Calculated properties

wolframite-type TaInO₄, under uniaxial strain of +1% in the [010] direction, other dimensions fixed by HISS => calculated minimum direct band gap 6.376 eV